Calculated properties

compound & case & functional & remark & result \\
\hline
SiMeCl3 adsorbed on amorphous HfO2 with 6.7 OH per nm² & coverage 0.84 per nm², intact & r2SCAN+rVV10 & not checked against measurements; one small patch, and a learned potential made the glass; at best metastable, as a reacted form is lower in r2SCAN+rVV10; a bond of the surface opens & adsorption energy, defined as E(adsorbate/surface) − E(surface) − E(free adsorbate) -1.12 eV \\
SiH3Br adsorbed on Si-terminated ZrSi2(021) (axes c < a < b) & - & RPBE//rev-vdW-DF2 & the same calculation in rev-vdW-DF2 missed its lab check & energy of adsorption (negative = exothermic) 0.06 eV; ΔE_form with SiH4, HBr and H2 gases as the energy reference -0.62 eV \\